Relaxed structures from a DFT study of these cases:
- a 2-atom Bi cluster on Mo(110), with half a layer of O in threefold hollows (2×1)
- a single Bi adatom on Mo(110), with half a layer of O in threefold hollows (2×1)
- a 3-atom Bi cluster on Mo(110), with half a layer of O in threefold hollows (2×1)
- a 4-atom Bi cluster on Mo(110), with half a layer of O in threefold hollows (2×1)
- a 5-atom Bi cluster on Mo(110), with half a layer of O in threefold hollows (2×1)
- a 6-atom Bi cluster on Mo(110), with half a layer of O in threefold hollows (2×1)

They can include metastable forms and reference structures, such as a clean host or a free molecule. Learned potentials proposed many of the starting structures, and made any amorphous part.

A slab (BiMo64O8), relaxed in r2SCAN+rVV10 with the first 32 atoms held:
73
Lattice="10.8912 0 0 -3.6304 10.2683 0 0 0 26.3" pbc="T T F"
Mo 0.908 1.284 2
Mo 3.63 1.284 2
Mo 6.353 1.284 2
Mo 9.076 1.284 2
Mo 0 3.851 2
Mo 2.723 3.851 2
Mo 5.446 3.851 2
Mo 8.168 3.851 2
Mo -0.908 6.418 2
Mo 1.815 6.418 2
Mo 4.538 6.418 2
Mo 7.261 6.418 2
Mo -1.815 8.985 2
Mo 0.908 8.985 2
Mo 3.63 8.985 2
Mo 6.353 8.985 2
Mo 0 0 4.223
Mo 2.723 0 4.223
Mo 5.446 0 4.223
Mo 8.168 0 4.223
Mo -0.908 2.567 4.223
Mo 1.815 2.567 4.223
Mo 4.538 2.567 4.223
Mo 7.261 2.567 4.223
Mo -1.815 5.134 4.223
Mo 0.908 5.134 4.223
Mo 3.63 5.134 4.223
Mo 6.353 5.134 4.223
Mo -2.723 7.701 4.223
Mo 0 7.701 4.223
Mo 2.723 7.701 4.223
Mo 5.446 7.701 4.223
Mo 3.619 1.3 6.421
Mo 9.059 1.298 6.436
Mo 2.694 3.849 6.404
Mo 1.8 6.433 6.422
Mo 0.891 9.002 6.42
Mo 6.333 8.992 6.441
Mo 0.898 1.287 6.479
Mo 6.351 1.288 6.482
Mo 5.431 3.849 6.458
Mo -0.021 3.861 6.488
Mo 8.145 3.866 6.456
Mo -0.921 6.434 6.505
Mo 4.536 6.418 6.481
Mo 7.246 6.428 6.455
Mo -1.8 9.012 6.455
Mo 3.629 8.988 6.479
Mo 5.359 0.065 8.628
Mo 10.797 0.071 8.638
Mo 4.425 2.661 8.596
Mo 9.878 2.66 8.637
Mo 3.511 5.188 8.599
Mo 2.632 7.8 8.61
Mo 8.086 7.811 8.648
Mo 1.833 2.531 8.683
Mo 7.284 2.545 8.708
Mo 0.93 5.101 8.676
Mo 6.313 5.076 8.714
Mo 0.026 7.678 8.686
Mo -0.882 10.239 8.673
Mo 4.57 10.226 8.698
Mo 8.991 5.234 8.751
Mo 5.495 7.665 8.76
O 1.307 0.912 9.801
O 6.755 0.903 9.801
O 5.821 3.414 9.828
O 0.414 3.476 9.81
O 4.779 5.995 9.832
O 4.044 8.62 9.826
O -1.31 8.657 9.844
O -0.382 6.059 9.854
Bi 7.489 6.379 10.976

A slab (BiMo64O8), relaxed in RPBE with the first 32 atoms held:
73
Lattice="10.8912 0 0 -3.6304 10.2683 0 0 0 26.3" pbc="T T F"
Mo 0.908 1.284 2
Mo 3.63 1.284 2
Mo 6.353 1.284 2
Mo 9.076 1.284 2
Mo 0 3.851 2
Mo 2.723 3.851 2
Mo 5.446 3.851 2
Mo 8.168 3.851 2
Mo -0.908 6.418 2
Mo 1.815 6.418 2
Mo 4.538 6.418 2
Mo 7.261 6.418 2
Mo -1.815 8.985 2
Mo 0.908 8.985 2
Mo 3.63 8.985 2
Mo 6.353 8.985 2
Mo 0 0 4.223
Mo 2.723 0 4.223
Mo 5.446 0 4.223
Mo 8.168 0 4.223
Mo -0.908 2.567 4.223
Mo 1.815 2.567 4.223
Mo 4.538 2.567 4.223
Mo 7.261 2.567 4.223
Mo -1.815 5.134 4.223
Mo 0.908 5.134 4.223
Mo 3.63 5.134 4.223
Mo 6.353 5.134 4.223
Mo -2.723 7.701 4.223
Mo 0 7.701 4.223
Mo 2.723 7.701 4.223
Mo 5.446 7.701 4.223
Mo 2.692 3.851 6.441
Mo 0.897 1.285 6.522
Mo 3.615 1.302 6.456
Mo 6.351 1.289 6.526
Mo 9.056 1.3 6.477
Mo -0.023 3.861 6.534
Mo 5.433 3.852 6.502
Mo 8.143 3.869 6.503
Mo 1.797 6.434 6.46
Mo 4.538 6.418 6.526
Mo 7.245 6.429 6.502
Mo -1.801 9.006 6.498
Mo 0.888 9.004 6.459
Mo 3.63 8.987 6.523
Mo 6.332 8.991 6.488
Mo -0.921 6.432 6.552
Mo 5.353 0.076 8.699
Mo 10.789 0.078 8.71
Mo 4.424 2.668 8.669
Mo 9.872 2.663 8.715
Mo 3.504 5.198 8.672
Mo 2.628 7.809 8.681
Mo 8.083 7.803 8.738
Mo -0.895 10.24 8.747
Mo 1.821 2.535 8.757
Mo 7.271 2.551 8.788
Mo 0.921 5.108 8.753
Mo 6.309 5.086 8.804
Mo 8.984 5.242 8.841
Mo 0.017 7.683 8.764
Mo 5.482 7.67 8.845
Mo 4.557 10.231 8.777
O 1.31 0.913 9.913
O 6.754 0.906 9.917
O 5.813 3.414 9.946
O 0.414 3.478 9.923
O 4.04 8.623 9.944
O 4.763 5.988 9.95
O -0.373 6.065 9.974
O -1.301 8.665 9.963
Bi 7.481 6.402 11.124

A slab (BiMo64O8), relaxed in PBEsol with the first 32 atoms held:
73
Lattice="10.8912 0 0 -3.6304 10.2683 0 0 0 26.3" pbc="T T F"
Mo 0.908 1.284 2
Mo 3.63 1.284 2
Mo 6.353 1.284 2
Mo 9.076 1.284 2
Mo 0 3.851 2
Mo 2.723 3.851 2
Mo 5.446 3.851 2
Mo 8.168 3.851 2
Mo -0.908 6.418 2
Mo 1.815 6.418 2
Mo 4.538 6.418 2
Mo 7.261 6.418 2
Mo -1.815 8.985 2
Mo 0.908 8.985 2
Mo 3.63 8.985 2
Mo 6.353 8.985 2
Mo 0 0 4.223
Mo 2.723 0 4.223
Mo 5.446 0 4.223
Mo 8.168 0 4.223
Mo -0.908 2.567 4.223
Mo 1.815 2.567 4.223
Mo 4.538 2.567 4.223
Mo 7.261 2.567 4.223
Mo -1.815 5.134 4.223
Mo 0.908 5.134 4.223
Mo 3.63 5.134 4.223
Mo 6.353 5.134 4.223
Mo -2.723 7.701 4.223
Mo 0 7.701 4.223
Mo 2.723 7.701 4.223
Mo 5.446 7.701 4.223
Mo 3.617 1.302 6.402
Mo 9.058 1.3 6.417
Mo 5.428 3.849 6.433
Mo 2.693 3.852 6.387
Mo 8.143 3.869 6.436
Mo 1.8 6.434 6.403
Mo 7.246 6.429 6.435
Mo -1.802 9.014 6.429
Mo 0.89 9.004 6.402
Mo 6.331 8.993 6.422
Mo 0.895 1.289 6.455
Mo 6.349 1.289 6.46
Mo -0.023 3.862 6.465
Mo -0.921 6.435 6.479
Mo 4.536 6.422 6.461
Mo 3.627 8.989 6.456
Mo 5.362 0.075 8.585
Mo 10.798 0.083 8.596
Mo 1.823 2.538 8.637
Mo 4.431 2.669 8.557
Mo 9.882 2.671 8.6
Mo 0.918 5.108 8.632
Mo 3.51 5.196 8.561
Mo 0.015 7.683 8.641
Mo 2.635 7.809 8.569
Mo 8.097 7.829 8.598
Mo -0.895 10.247 8.624
Mo 7.274 2.548 8.662
Mo 6.299 5.078 8.666
Mo 8.997 5.241 8.698
Mo 5.486 7.67 8.72
Mo 4.558 10.229 8.653
O 1.319 0.915 9.758
O 6.765 0.904 9.758
O 5.833 3.416 9.787
O 0.426 3.479 9.767
O 4.795 5.995 9.789
O -0.388 6.059 9.807
O 4.049 8.618 9.784
O -1.306 8.658 9.799
Bi 7.474 6.395 10.905

A slab (Bi2Mo64O8), relaxed in r2SCAN+rVV10 with the first 32 atoms held:
74
Lattice="10.8912 0 0 -3.6304 10.2683 0 0 0 26.3" pbc="T T F"
Mo 0.908 1.284 2
Mo 3.63 1.284 2
Mo 6.353 1.284 2
Mo 9.076 1.284 2
Mo 0 3.851 2
Mo 2.723 3.851 2
Mo 5.446 3.851 2
Mo 8.168 3.851 2
Mo -0.908 6.418 2
Mo 1.815 6.418 2
Mo 4.538 6.418 2
Mo 7.261 6.418 2
Mo -1.815 8.985 2
Mo 0.908 8.985 2
Mo 3.63 8.985 2
Mo 6.353 8.985 2
Mo 0 0 4.223
Mo 2.723 0 4.223
Mo 5.446 0 4.223
Mo 8.168 0 4.223
Mo -0.908 2.567 4.223
Mo 1.815 2.567 4.223
Mo 4.538 2.567 4.223
Mo 7.261 2.567 4.223
Mo -1.815 5.134 4.223
Mo 0.908 5.134 4.223
Mo 3.63 5.134 4.223
Mo 6.353 5.134 4.223
Mo -2.723 7.701 4.223
Mo 0 7.701 4.223
Mo 2.723 7.701 4.223
Mo 5.446 7.701 4.223
Mo 3.608 1.282 6.388
Mo 6.341 1.278 6.449
Mo 2.708 3.869 6.411
Mo 1.799 6.432 6.411
Mo 7.246 6.432 6.445
Mo 0.889 8.989 6.395
Mo 0.891 1.296 6.497
Mo 9.054 1.301 6.472
Mo -0.005 3.87 6.494
Mo 5.447 3.852 6.471
Mo 8.158 3.859 6.46
Mo -0.902 6.435 6.466
Mo 4.536 6.42 6.478
Mo -1.835 8.991 6.485
Mo 3.614 8.985 6.459
Mo 6.328 9.001 6.457
Mo 5.333 0.08 8.577
Mo 4.419 2.628 8.577
Mo 3.543 5.233 8.61
Mo 2.632 7.785 8.596
Mo 10.818 0.103 8.732
Mo 1.859 2.534 8.659
Mo 7.215 2.537 8.738
Mo 9.906 2.663 8.748
Mo 0.935 5.108 8.669
Mo 6.376 5.123 8.719
Mo 8.979 5.214 8.676
Mo 0.027 7.658 8.666
Mo 5.474 7.696 8.716
Mo 8.073 7.779 8.652
Mo -0.871 10.225 8.661
Mo 4.517 10.246 8.744
O 1.472 0.92 9.838
O 6.615 0.872 9.839
O 0.6 3.516 9.85
O 5.674 3.497 9.798
O -0.427 6.079 9.833
O 4.939 6.065 9.813
O -1.398 8.605 9.803
O 3.995 8.557 9.833
Bi 8.462 3.693 11.104
Bi 9.519 0.862 11.151

A slab (Bi2Mo64O8), relaxed in r2SCAN+rVV10 with the first 32 atoms held:
74
Lattice="10.8912 0 0 -3.6304 10.2683 0 0 0 26.3" pbc="T T F"
Mo 0.908 1.284 2
Mo 3.63 1.284 2
Mo 6.353 1.284 2
Mo 9.076 1.284 2
Mo 0 3.851 2
Mo 2.723 3.851 2
Mo 5.446 3.851 2
Mo 8.168 3.851 2
Mo -0.908 6.418 2
Mo 1.815 6.418 2
Mo 4.538 6.418 2
Mo 7.261 6.418 2
Mo -1.815 8.985 2
Mo 0.908 8.985 2
Mo 3.63 8.985 2
Mo 6.353 8.985 2
Mo 0 0 4.223
Mo 2.723 0 4.223
Mo 5.446 0 4.223
Mo 8.168 0 4.223
Mo -0.908 2.567 4.223
Mo 1.815 2.567 4.223
Mo 4.538 2.567 4.223
Mo 7.261 2.567 4.223
Mo -1.815 5.134 4.223
Mo 0.908 5.134 4.223
Mo 3.63 5.134 4.223
Mo 6.353 5.134 4.223
Mo -2.723 7.701 4.223
Mo 0 7.701 4.223
Mo 2.723 7.701 4.223
Mo 5.446 7.701 4.223
Mo 3.615 1.297 6.446
Mo 9.058 1.298 6.412
Mo 8.149 3.854 6.396
Mo -0.92 6.412 6.449
Mo 7.239 6.415 6.39
Mo 6.338 9.004 6.412
Mo 0.905 1.287 6.479
Mo 6.358 1.3 6.468
Mo -0.017 3.85 6.461
Mo 2.697 3.866 6.458
Mo 5.426 3.856 6.485
Mo 1.794 6.434 6.472
Mo 4.522 6.429 6.498
Mo -1.815 8.986 6.473
Mo 0.897 8.992 6.46
Mo 3.625 9.003 6.495
Mo 10.803 0.1 8.611
Mo 9.893 2.652 8.598
Mo 8.965 5.215 8.578
Mo 8.05 7.765 8.58
Mo 5.349 0.078 8.68
Mo 7.287 2.522 8.667
Mo 1.843 2.562 8.716
Mo 4.443 2.646 8.653
Mo 0.885 5.112 8.744
Mo 6.391 5.09 8.662
Mo 3.559 5.237 8.732
Mo -0.048 7.67 8.735
Mo 5.49 7.669 8.659
Mo 2.646 7.795 8.749
Mo 4.564 10.24 8.67
Mo -0.888 10.258 8.718
O 1.307 0.93 9.814
O 6.832 0.943 9.835
O 0.365 3.421 9.835
O 5.864 3.469 9.804
O -0.643 6.007 9.84
O 5.104 6.053 9.837
O -1.585 8.634 9.8
O 4.229 8.647 9.85
Bi 1.2 8.806 11.102
Bi 2.268 5.975 11.152

A slab (Bi2Mo64O8), relaxed in RPBE with the first 32 atoms held:
74
Lattice="10.8912 0 0 -3.6304 10.2683 0 0 0 26.3" pbc="T T F"
Mo 0.908 1.284 2
Mo 3.63 1.284 2
Mo 6.353 1.284 2
Mo 9.076 1.284 2
Mo 0 3.851 2
Mo 2.723 3.851 2
Mo 5.446 3.851 2
Mo 8.168 3.851 2
Mo -0.908 6.418 2
Mo 1.815 6.418 2
Mo 4.538 6.418 2
Mo 7.261 6.418 2
Mo -1.815 8.985 2
Mo 0.908 8.985 2
Mo 3.63 8.985 2
Mo 6.353 8.985 2
Mo 0 0 4.223
Mo 2.723 0 4.223
Mo 5.446 0 4.223
Mo 8.168 0 4.223
Mo -0.908 2.567 4.223
Mo 1.815 2.567 4.223
Mo 4.538 2.567 4.223
Mo 7.261 2.567 4.223
Mo -1.815 5.134 4.223
Mo 0.908 5.134 4.223
Mo 3.63 5.134 4.223
Mo 6.353 5.134 4.223
Mo -2.723 7.701 4.223
Mo 0 7.701 4.223
Mo 2.723 7.701 4.223
Mo 5.446 7.701 4.223
Mo 9.054 1.3 6.447
Mo 8.147 3.856 6.434
Mo 7.236 6.418 6.428
Mo 6.335 9.006 6.45
Mo 0.906 1.289 6.521
Mo 3.614 1.297 6.489
Mo 6.357 1.295 6.514
Mo -0.014 3.855 6.506
Mo 2.695 3.869 6.501
Mo 5.425 3.855 6.532
Mo -0.917 6.414 6.493
Mo 1.794 6.435 6.521
Mo 4.524 6.428 6.54
Mo -1.813 8.986 6.517
Mo 0.899 8.993 6.507
Mo 3.624 8.997 6.543
Mo 8.962 5.228 8.647
Mo 10.793 0.112 8.68
Mo 7.274 2.524 8.741
Mo 4.437 2.647 8.727
Mo 9.887 2.659 8.671
Mo 6.381 5.096 8.735
Mo 5.481 7.676 8.733
Mo 8.049 7.777 8.652
Mo 4.555 10.242 8.746
Mo 5.342 0.071 8.767
Mo 1.829 2.567 8.796
Mo 0.879 5.116 8.836
Mo 3.552 5.239 8.819
Mo -0.053 7.675 8.821
Mo 2.64 7.786 8.849
Mo -0.902 10.262 8.794
O 1.304 0.929 9.927
O 6.834 0.947 9.949
O 5.866 3.471 9.914
O -1.584 8.632 9.918
O 0.35 3.415 9.953
O -0.647 6 9.959
O 5.116 6.063 9.953
O 4.238 8.658 9.969
Bi 2.294 5.908 11.325
Bi 1.21 8.764 11.266

A slab (Bi2Mo64O8), relaxed in PBEsol with the first 32 atoms held:
74
Lattice="10.8912 0 0 -3.6304 10.2683 0 0 0 26.3" pbc="T T F"
Mo 0.908 1.284 2
Mo 3.63 1.284 2
Mo 6.353 1.284 2
Mo 9.076 1.284 2
Mo 0 3.851 2
Mo 2.723 3.851 2
Mo 5.446 3.851 2
Mo 8.168 3.851 2
Mo -0.908 6.418 2
Mo 1.815 6.418 2
Mo 4.538 6.418 2
Mo 7.261 6.418 2
Mo -1.815 8.985 2
Mo 0.908 8.985 2
Mo 3.63 8.985 2
Mo 6.353 8.985 2
Mo 0 0 4.223
Mo 2.723 0 4.223
Mo 5.446 0 4.223
Mo 8.168 0 4.223
Mo -0.908 2.567 4.223
Mo 1.815 2.567 4.223
Mo 4.538 2.567 4.223
Mo 7.261 2.567 4.223
Mo -1.815 5.134 4.223
Mo 0.908 5.134 4.223
Mo 3.63 5.134 4.223
Mo 6.353 5.134 4.223
Mo -2.723 7.701 4.223
Mo 0 7.701 4.223
Mo 2.723 7.701 4.223
Mo 5.446 7.701 4.223
Mo 3.616 1.3 6.426
Mo 6.356 1.301 6.442
Mo 9.057 1.3 6.393
Mo -0.018 3.852 6.437
Mo 2.695 3.868 6.435
Mo 8.149 3.857 6.381
Mo -0.921 6.413 6.425
Mo 7.239 6.418 6.373
Mo 0.899 8.995 6.439
Mo 6.337 9.006 6.394
Mo 0.904 1.29 6.455
Mo 5.424 3.858 6.463
Mo 1.794 6.435 6.45
Mo 4.523 6.431 6.469
Mo -1.815 8.989 6.451
Mo 3.624 9.003 6.467
Mo 8.97 5.229 8.54
Mo 8.053 7.777 8.543
Mo 5.354 0.086 8.634
Mo 10.801 0.112 8.567
Mo 7.274 2.526 8.62
Mo 4.447 2.654 8.612
Mo 9.896 2.663 8.558
Mo 6.384 5.096 8.618
Mo 5.478 7.674 8.614
Mo 4.548 10.242 8.622
Mo 1.831 2.564 8.67
Mo 0.873 5.113 8.697
Mo 3.572 5.239 8.678
Mo -0.063 7.674 8.682
Mo 2.656 7.797 8.703
Mo -0.9 10.264 8.672
O 1.309 0.928 9.769
O 6.836 0.942 9.79
O 0.377 3.423 9.794
O 5.878 3.471 9.759
O -0.619 6.009 9.801
O 5.105 6.053 9.791
O -1.561 8.635 9.76
O 4.223 8.646 9.805
Bi 1.19 8.804 11.025
Bi 2.275 5.966 11.075

A slab (Bi3Mo64O8), relaxed in r2SCAN+rVV10 with the first 32 atoms held:
75
Lattice="10.8912 0 0 -3.6304 10.2683 0 0 0 26.3" pbc="T T F"
Mo 0.908 1.284 2
Mo 3.63 1.284 2
Mo 6.353 1.284 2
Mo 9.076 1.284 2
Mo 0 3.851 2
Mo 2.723 3.851 2
Mo 5.446 3.851 2
Mo 8.168 3.851 2
Mo -0.908 6.418 2
Mo 1.815 6.418 2
Mo 4.538 6.418 2
Mo 7.261 6.418 2
Mo -1.815 8.985 2
Mo 0.908 8.985 2
Mo 3.63 8.985 2
Mo 6.353 8.985 2
Mo 0 0 4.223
Mo 2.723 0 4.223
Mo 5.446 0 4.223
Mo 8.168 0 4.223
Mo -0.908 2.567 4.223
Mo 1.815 2.567 4.223
Mo 4.538 2.567 4.223
Mo 7.261 2.567 4.223
Mo -1.815 5.134 4.223
Mo 0.908 5.134 4.223
Mo 3.63 5.134 4.223
Mo 6.353 5.134 4.223
Mo -2.723 7.701 4.223
Mo 0 7.701 4.223
Mo 2.723 7.701 4.223
Mo 5.446 7.701 4.223
Mo 3.618 1.288 6.387
Mo 5.433 3.843 6.447
Mo 2.698 3.854 6.387
Mo 1.794 6.433 6.405
Mo 0.89 8.987 6.391
Mo 0.894 1.298 6.481
Mo 6.339 1.279 6.452
Mo 9.06 1.302 6.48
Mo -0.015 3.866 6.498
Mo 8.157 3.861 6.483
Mo -0.92 6.43 6.504
Mo 4.533 6.421 6.468
Mo 7.249 6.429 6.463
Mo -1.812 9.007 6.458
Mo 3.617 8.989 6.46
Mo 6.33 8.997 6.463
Mo 5.364 0.077 8.581
Mo 1.861 2.531 8.639
Mo 4.435 2.661 8.565
Mo 3.517 5.206 8.575
Mo 2.639 7.807 8.582
Mo -0.86 10.224 8.632
Mo 10.838 0.073 8.72
Mo 7.219 2.549 8.741
Mo 0.937 5.091 8.654
Mo 6.305 5.109 8.721
Mo 0.03 7.656 8.668
Mo 5.476 7.699 8.745
Mo 8.101 7.814 8.666
Mo 9.891 2.646 8.789
Mo 8.985 5.21 8.784
Mo 4.534 10.239 8.759
O 1.49 0.923 9.814
O 6.645 0.861 9.843
O 0.595 3.495 9.84
O 5.707 3.467 9.835
O 4.766 6.031 9.808
O -1.294 8.645 9.836
O 3.991 8.552 9.847
O -0.347 6.063 9.854
Bi 7.447 6.433 11.025
Bi 9.662 0.565 11.203
Bi 8.486 3.334 11.22

A slab (Bi3Mo64O8), relaxed in r2SCAN+rVV10 with the first 32 atoms held:
75
Lattice="10.8912 0 0 -3.6304 10.2683 0 0 0 26.3" pbc="T T F"
Mo 0.908 1.284 2
Mo 3.63 1.284 2
Mo 6.353 1.284 2
Mo 9.076 1.284 2
Mo 0 3.851 2
Mo 2.723 3.851 2
Mo 5.446 3.851 2
Mo 8.168 3.851 2
Mo -0.908 6.418 2
Mo 1.815 6.418 2
Mo 4.538 6.418 2
Mo 7.261 6.418 2
Mo -1.815 8.985 2
Mo 0.908 8.985 2
Mo 3.63 8.985 2
Mo 6.353 8.985 2
Mo 0 0 4.223
Mo 2.723 0 4.223
Mo 5.446 0 4.223
Mo 8.168 0 4.223
Mo -0.908 2.567 4.223
Mo 1.815 2.567 4.223
Mo 4.538 2.567 4.223
Mo 7.261 2.567 4.223
Mo -1.815 5.134 4.223
Mo 0.908 5.134 4.223
Mo 3.63 5.134 4.223
Mo 6.353 5.134 4.223
Mo -2.723 7.701 4.223
Mo 0 7.701 4.223
Mo 2.723 7.701 4.223
Mo 5.446 7.701 4.223
Mo 3.613 1.298 6.418
Mo 2.702 3.87 6.423
Mo 8.155 3.862 6.436
Mo 1.803 6.441 6.418
Mo 7.243 6.433 6.437
Mo 0.888 8.989 6.409
Mo 0.894 1.297 6.507
Mo 6.349 1.289 6.47
Mo 9.066 1.297 6.45
Mo 0.01 3.87 6.465
Mo 5.442 3.857 6.48
Mo -0.916 6.423 6.483
Mo 4.537 6.426 6.482
Mo -1.836 9 6.495
Mo 3.626 8.988 6.47
Mo 6.34 9.008 6.455
Mo 5.317 0.07 8.605
Mo 4.428 2.66 8.616
Mo 3.53 5.205 8.628
Mo 8.972 5.2 8.642
Mo 2.602 7.781 8.61
Mo 8.058 7.788 8.642
Mo 10.751 0.063 8.739
Mo 1.826 2.543 8.686
Mo 7.272 2.549 8.697
Mo 9.864 2.652 8.665
Mo 0.925 5.095 8.674
Mo 6.374 5.106 8.699
Mo 0.019 7.662 8.687
Mo 5.455 7.672 8.702
Mo -0.869 10.228 8.657
Mo 4.511 10.224 8.694
O 6.67 0.909 9.805
O 0.478 3.517 9.844
O 5.843 3.483 9.816
O -0.511 6.04 9.807
O 4.93 6.043 9.812
O -1.387 8.607 9.825
O 4.002 8.582 9.818
O 1.464 0.894 9.886
Bi 9.1 1.257 11.336
Bi -2.75 10.246 12.021
Bi 0.303 2.581 12.992

A slab (Bi3Mo64O8), relaxed in RPBE with the first 32 atoms held:
75
Lattice="10.8912 0 0 -3.6304 10.2683 0 0 0 26.3" pbc="T T F"
Mo 0.908 1.284 2
Mo 3.63 1.284 2
Mo 6.353 1.284 2
Mo 9.076 1.284 2
Mo 0 3.851 2
Mo 2.723 3.851 2
Mo 5.446 3.851 2
Mo 8.168 3.851 2
Mo -0.908 6.418 2
Mo 1.815 6.418 2
Mo 4.538 6.418 2
Mo 7.261 6.418 2
Mo -1.815 8.985 2
Mo 0.908 8.985 2
Mo 3.63 8.985 2
Mo 6.353 8.985 2
Mo 0 0 4.223
Mo 2.723 0 4.223
Mo 5.446 0 4.223
Mo 8.168 0 4.223
Mo -0.908 2.567 4.223
Mo 1.815 2.567 4.223
Mo 4.538 2.567 4.223
Mo 7.261 2.567 4.223
Mo -1.815 5.134 4.223
Mo 0.908 5.134 4.223
Mo 3.63 5.134 4.223
Mo 6.353 5.134 4.223
Mo -2.723 7.701 4.223
Mo 0 7.701 4.223
Mo 2.723 7.701 4.223
Mo 5.446 7.701 4.223
Mo 3.614 1.292 6.42
Mo 2.694 3.858 6.421
Mo 1.791 6.436 6.438
Mo 0.886 8.991 6.425
Mo 0.891 1.295 6.524
Mo 6.344 1.284 6.496
Mo 9.059 1.305 6.532
Mo 5.437 3.847 6.489
Mo -0.018 3.86 6.548
Mo 8.156 3.863 6.535
Mo 4.536 6.423 6.511
Mo 7.248 6.43 6.514
Mo -1.816 9.002 6.503
Mo 3.622 8.995 6.506
Mo 6.329 8.998 6.514
Mo -0.922 6.425 6.552
Mo 5.356 0.092 8.648
Mo 4.432 2.674 8.631
Mo 3.511 5.222 8.642
Mo 2.63 7.819 8.649
Mo 1.853 2.535 8.711
Mo 0.932 5.096 8.729
Mo 0.021 7.658 8.741
Mo -0.87 10.226 8.704
Mo 10.828 0.073 8.806
Mo 7.218 2.55 8.832
Mo 6.302 5.11 8.813
Mo 5.461 7.696 8.833
Mo 8.094 7.805 8.758
Mo 9.889 2.64 8.887
Mo 8.985 5.205 8.878
Mo 4.527 10.241 8.853
O 1.5 0.933 9.927
O 4.754 6.015 9.927
O 6.632 0.85 9.959
O 0.606 3.506 9.956
O 5.702 3.452 9.951
O -0.332 6.072 9.972
O 3.975 8.543 9.965
O -1.278 8.652 9.95
Bi 7.464 6.431 11.18
Bi 9.685 0.513 11.378
Bi 8.483 3.298 11.397

A slab (Bi3Mo64O8), relaxed in PBEsol with the first 32 atoms held:
75
Lattice="10.8912 0 0 -3.6304 10.2683 0 0 0 26.3" pbc="T T F"
Mo 0.908 1.284 2
Mo 3.63 1.284 2
Mo 6.353 1.284 2
Mo 9.076 1.284 2
Mo 0 3.851 2
Mo 2.723 3.851 2
Mo 5.446 3.851 2
Mo 8.168 3.851 2
Mo -0.908 6.418 2
Mo 1.815 6.418 2
Mo 4.538 6.418 2
Mo 7.261 6.418 2
Mo -1.815 8.985 2
Mo 0.908 8.985 2
Mo 3.63 8.985 2
Mo 6.353 8.985 2
Mo 0 0 4.223
Mo 2.723 0 4.223
Mo 5.446 0 4.223
Mo 8.168 0 4.223
Mo -0.908 2.567 4.223
Mo 1.815 2.567 4.223
Mo 4.538 2.567 4.223
Mo 7.261 2.567 4.223
Mo -1.815 5.134 4.223
Mo 0.908 5.134 4.223
Mo 3.63 5.134 4.223
Mo 6.353 5.134 4.223
Mo -2.723 7.701 4.223
Mo 0 7.701 4.223
Mo 2.723 7.701 4.223
Mo 5.446 7.701 4.223
Mo 3.617 1.291 6.369
Mo 6.338 1.28 6.428
Mo 5.432 3.845 6.425
Mo 2.696 3.858 6.37
Mo 1.793 6.435 6.387
Mo 4.534 6.423 6.449
Mo 7.249 6.431 6.443
Mo -1.814 9.008 6.434
Mo 0.889 8.99 6.374
Mo 3.617 8.99 6.437
Mo 6.328 8.999 6.441
Mo 0.892 1.299 6.455
Mo 9.059 1.304 6.459
Mo -0.017 3.866 6.474
Mo 8.156 3.864 6.462
Mo -0.921 6.431 6.478
Mo 5.365 0.091 8.541
Mo 4.435 2.671 8.526
Mo 3.515 5.219 8.536
Mo 2.64 7.817 8.541
Mo 1.85 2.536 8.597
Mo 0.923 5.096 8.61
Mo 0.019 7.66 8.622
Mo 8.11 7.826 8.621
Mo -0.869 10.229 8.588
Mo 10.849 0.08 8.67
Mo 7.204 2.552 8.691
Mo 9.903 2.648 8.743
Mo 6.293 5.112 8.676
Mo 8.995 5.218 8.738
Mo 5.466 7.701 8.705
Mo 4.517 10.242 8.709
O 1.49 0.922 9.771
O 6.662 0.864 9.803
O 0.593 3.495 9.798
O 5.72 3.465 9.795
O 4.78 6.029 9.768
O -0.346 6.065 9.811
O -1.284 8.644 9.792
O 4 8.554 9.806
Bi 7.444 6.441 10.963
Bi 9.652 0.59 11.123
Bi 8.479 3.372 11.139

A slab (Bi3Mo64O8), relaxed in RPBE with the first 32 atoms held:
75
Lattice="10.8912 0 0 -3.6304 10.2683 0 0 0 26.3" pbc="T T F"
Mo 0.908 1.284 2
Mo 3.63 1.284 2
Mo 6.353 1.284 2
Mo 9.076 1.284 2
Mo 0 3.851 2
Mo 2.723 3.851 2
Mo 5.446 3.851 2
Mo 8.168 3.851 2
Mo -0.908 6.418 2
Mo 1.815 6.418 2
Mo 4.538 6.418 2
Mo 7.261 6.418 2
Mo -1.815 8.985 2
Mo 0.908 8.985 2
Mo 3.63 8.985 2
Mo 6.353 8.985 2
Mo 0 0 4.223
Mo 2.723 0 4.223
Mo 5.446 0 4.223
Mo 8.168 0 4.223
Mo -0.908 2.567 4.223
Mo 1.815 2.567 4.223
Mo 4.538 2.567 4.223
Mo 7.261 2.567 4.223
Mo -1.815 5.134 4.223
Mo 0.908 5.134 4.223
Mo 3.63 5.134 4.223
Mo 6.353 5.134 4.223
Mo -2.723 7.701 4.223
Mo 0 7.701 4.223
Mo 2.723 7.701 4.223
Mo 5.446 7.701 4.223
Mo 0.891 1.294 6.55
Mo 3.608 1.3 6.458
Mo 6.352 1.289 6.518
Mo 9.063 1.299 6.493
Mo 0.006 3.864 6.52
Mo 2.702 3.87 6.463
Mo 5.445 3.854 6.524
Mo 8.158 3.859 6.48
Mo -0.916 6.423 6.525
Mo 1.795 6.443 6.454
Mo 4.535 6.424 6.524
Mo 7.239 6.433 6.472
Mo -1.834 8.997 6.536
Mo 0.886 8.996 6.454
Mo 3.628 8.988 6.515
Mo 6.338 9.004 6.491
Mo 5.313 0.086 8.68
Mo 4.42 2.656 8.691
Mo 0.91 5.108 8.748
Mo 3.522 5.229 8.694
Mo 8.966 5.213 8.707
Mo 2.602 7.787 8.686
Mo 8.05 7.786 8.711
Mo -0.897 10.241 8.75
Mo 10.769 0.101 8.809
Mo 7.258 2.548 8.78
Mo 1.828 2.556 8.762
Mo 9.861 2.635 8.775
Mo 6.359 5.109 8.773
Mo 0.003 7.674 8.766
Mo 5.45 7.681 8.78
Mo 4.508 10.231 8.767
O 6.694 0.899 9.925
O 5.835 3.483 9.926
O -0.512 6.048 9.922
O 4.933 6.047 9.926
O -1.418 8.613 9.928
O 3.998 8.587 9.93
O 1.417 0.927 9.955
O 0.495 3.529 9.971
Bi 9.194 1.168 11.579
Bi 0.114 3.195 13.001
Bi 0.89 0.495 13.083
